ordered Fe₂As₀.₅P₀.₅ (P4mm, #99), under biaxial strain of -1.2% in the (001) plane; revPBE; magnetic moment 0.00 Bohr magnetons per atom
ZrMnC (I-4m2, #119); DFT-PBE; magnetic moment 0.75 Bohr magnetons per atom
zinc-blende FeO (F-43m), on the lattice of ZnO; DFT-PBEsol; magnetic moment 2.00 Bohr magnetons per atom
CaCu5-type YCo₅, under biaxial strain of -1.5% in the (0001) plane; RPBE; magnetic moment 1.16 Bohr magnetons per atom; vs experiment: unstrained YCo5 (P6/mmm): saturation moment per atom = 1.38 μB (average per Co atom)